When Ti3NbIn2 in P4/mmm is calculated with r2SCAN meta-GGA, the unsigned quadrupole coupling constant (QCC) of In is 151 MHz and the highest-frequency In NQR line is 25.1 MHz.
When Cs3Na3PbBr8 in R-3m is calculated with r²SCAN+rVV10, the unsigned quadrupole coupling constant (QCC) of Na is 0.392 MHz, the highest-frequency Na NQR line is 0.220 MHz, the EFG tensor eigenvalue V$_{zz}$ for Pb is 2.90 ×10²¹ V/m² and the Pb quadrupolar asymmetry parameter η$_Q$ is 0.00.
When As1 Cl2 Cs5 Se4 in No. 38 is calculated with r²SCAN+rVV10, the unsigned quadrupole coupling constant (QCC) of Cl is 2.26 MHz and the highest-frequency Cl NQR line is 1.19 MHz.
When Rb3Cu2VCl9 in P-3m1 is calculated with r²SCAN+U+rVV10, the unsigned quadrupole coupling constant (QCC) of V is 9.16 MHz and the highest-frequency V NQR line is 1.96 MHz.
When cesium beryllium borate fluoride in No. 155 is calculated with r2SCAN meta-GGA, the unsigned quadrupole coupling constant (QCC) of Be is 0.171 MHz, the highest-frequency Be NQR line is 0.086 MHz, the EFG tensor eigenvalue V$_{zz}$ for B is 2.60 ×10²¹ V/m², the B quadrupolar asymmetry parameter η$_Q$ is 0.00, the unsigned quadrupole coupling constant (QCC) of B is 2.55 MHz and the highest-frequency B NQR line is 1.28 MHz.
We ran r²SCAN+rVV10 on As2 Pb2 S6 Sn1 in No. 147 and found that its unsigned quadrupole coupling constant (QCC) of As is 140 MHz, its highest-frequency As NQR line is 70.1 MHz, its EFG tensor eigenvalue V$_{zz}$ for S is 13.8 ×10²¹ V/m², its S quadrupolar asymmetry parameter η$_Q$ is 0.45, its unsigned quadrupole coupling constant (QCC) of S is 23.1 MHz and its highest-frequency S NQR line is 11.9 MHz.
We ran r2SCAN meta-GGA on Ba1 In2 Zn2 in No. 139 and found that its unsigned quadrupole coupling constant (QCC) of Zn is 6.63 MHz, its highest-frequency Zn NQR line is 1.99 MHz, its EFG tensor eigenvalue V$_{zz}$ for In is 4.08 ×10²¹ V/m², its In quadrupolar asymmetry parameter η$_Q$ is 0.00, its unsigned quadrupole coupling constant (QCC) of In is 76.1 MHz and its highest-frequency In NQR line is 12.7 MHz.
We ran r²SCAN+rVV10 on Au2 I4 Zn1 in No. 121 and found that its unsigned quadrupole coupling constant (QCC) of I is 463 MHz and its highest-frequency I NQR line is 137 MHz.
We ran r2SCAN meta-GGA on Hf2Zr3Sb3 in P63/mcm and found that its unsigned quadrupole coupling constant (QCC) of Zr is 13.2 MHz, its highest-frequency Zr NQR line is 3.93 MHz, its EFG tensor eigenvalue V$_{zz}$ for Sb is 6.79 ×10²¹ V/m², its Sb quadrupolar asymmetry parameter η$_Q$ is 0.45, its unsigned quadrupole coupling constant (QCC) of Sb is 89.1 MHz and its highest-frequency Sb NQR line is 25.8 MHz.
When B4 Ca1 V1 in No. 191 is calculated with r2SCAN meta-GGA, the unsigned quadrupole coupling constant (QCC) of V is 1.16 MHz, the highest-frequency V NQR line is 0.247 MHz, the EFG tensor eigenvalue V$_{zz}$ for B is 0.50 ×10²¹ V/m², the B quadrupolar asymmetry parameter η$_Q$ is 0.01, the unsigned quadrupole coupling constant (QCC) of B is 0.492 MHz and the highest-frequency B NQR line is 0.246 MHz.
When Ge1 Nb1 Rh1 Ru1 in No. 119 is calculated with r2SCAN meta-GGA, the unsigned quadrupole coupling constant (QCC) of Ru is 11.2 MHz, the highest-frequency Ru NQR line is 3.36 MHz, the EFG tensor eigenvalue V$_{zz}$ for Rh is -0.73 ×10²¹ V/m², the Rh quadrupolar asymmetry parameter η$_Q$ is 0.00, the EFG tensor eigenvalue V$_{zz}$ for Ge is 3.98 ×10²¹ V/m² and the Ge quadrupolar asymmetry parameter η$_Q$ is 0.00.
We ran r2SCAN meta-GGA on Nb1 P1 V1 in No. 62 and found that its unsigned quadrupole coupling constant (QCC) of V is 2.53 MHz, its highest-frequency V NQR line is 0.526 MHz, its EFG tensor eigenvalue V$_{zz}$ for P is 2.00 ×10²¹ V/m² and its P quadrupolar asymmetry parameter η$_Q$ is 0.54.
We ran r2SCAN meta-GGA on As2 La1 Ni1 Ru1 in No. 129 and found that its unsigned quadrupole coupling constant (QCC) of Ni is 3.43 MHz, its highest-frequency Ni NQR line is 1.72 MHz, its EFG tensor eigenvalue V$_{zz}$ for Ru is -0.48 ×10²¹ V/m², its Ru quadrupolar asymmetry parameter η$_Q$ is 0.00, its unsigned quadrupole coupling constant (QCC) of Ru is 5.38 MHz and its highest-frequency Ru NQR line is 1.61 MHz.
We ran r²SCAN+rVV10 on Br6 Cs1 Rb2 Sb1 in No. 14 and found that its unsigned quadrupole coupling constant (QCC) of Rb is 9.09 MHz, its highest-frequency Rb NQR line is 4.69 MHz, its EFG tensor eigenvalue V$_{zz}$ for Sb is -2.26 ×10²¹ V/m², its Sb quadrupolar asymmetry parameter η$_Q$ is 0.54, its unsigned quadrupole coupling constant (QCC) of Sb is 29.7 MHz and its highest-frequency Sb NQR line is 8.48 MHz.
When As2 Ga1 Ni5 in No. 71 is calculated with r2SCAN meta-GGA, the unsigned quadrupole coupling constant (QCC) of As is 92.1 MHz and the highest-frequency As NQR line is 46.4 MHz.
When Pd4 Sn1 Ti1 Zn2 in No. 123 is calculated with r2SCAN meta-GGA, the unsigned quadrupole coupling constant (QCC) of Pd is 45.5 MHz, the highest-frequency Pd NQR line is 13.6 MHz, the EFG tensor eigenvalue V$_{zz}$ for Sn is 0.86 ×10²¹ V/m² and the Sn quadrupolar asymmetry parameter η$_Q$ is 0.00.
When Mn2 Pt9 Ti1 in No. 123 is calculated with r2SCAN meta-GGA, the unsigned quadrupole coupling constant (QCC) of Mn is 1.65 MHz and the highest-frequency Mn NQR line is 0.494 MHz.
When Ba1 Ge3 Zn4 in No. 123 is calculated with r2SCAN meta-GGA, the unsigned quadrupole coupling constant (QCC) of Zn is 4.56 MHz and the highest-frequency Zn NQR line is 1.23 MHz.
We ran r²SCAN+U on Br6 Ca1 Na1 U1 in No. 163 and found that its unsigned quadrupole coupling constant (QCC) of Ca is 0.240 MHz, its highest-frequency Ca NQR line is 0.051 MHz, its EFG tensor eigenvalue V$_{zz}$ for Br is -9.74 ×10²¹ V/m², its Br quadrupolar asymmetry parameter η$_Q$ is 0.38, its unsigned quadrupole coupling constant (QCC) of Br is 72.7 MHz and its highest-frequency Br NQR line is 37.2 MHz.
When ScHf2NbC4 in P2/m is calculated with r2SCAN meta-GGA, the unsigned quadrupole coupling constant (QCC) of Nb is 26.2 MHz and the highest-frequency Nb NQR line is 4.21 MHz.
We ran r2SCAN meta-GGA on Al1 Mg2 Rh5 Si2 in No. 127 and found that its unsigned quadrupole coupling constant (QCC) of Al is 2.96 MHz, its highest-frequency Al NQR line is 0.887 MHz, its EFG tensor eigenvalue V$_{zz}$ for Si is -1.34 ×10²¹ V/m² and its Si quadrupolar asymmetry parameter η$_Q$ is 0.53.
We ran r2SCAN meta-GGA on Mn1 Ru2 Ta1 in No. 123 and found that its unsigned quadrupole coupling constant (QCC) of Mn is 1.47 MHz, its highest-frequency Mn NQR line is 0.440 MHz, its EFG tensor eigenvalue V$_{zz}$ for Ru is -4.23 ×10²¹ V/m², its Ru quadrupolar asymmetry parameter η$_Q$ is 0.56, its unsigned quadrupole coupling constant (QCC) of Ru is 47.1 MHz and its highest-frequency Ru NQR line is 13.4 MHz.
We ran r2SCAN meta-GGA on Ba3ZnIn2 in Cmmm and found that its unsigned quadrupole coupling constant (QCC) of In is 25.7 MHz and its highest-frequency In NQR line is 3.96 MHz.
We ran r2SCAN meta-GGA on Ca1 Mg2 Pd3 in No. 123 and found that its unsigned quadrupole coupling constant (QCC) of Mg is 0.241 MHz and its highest-frequency Mg NQR line is 0.072 MHz.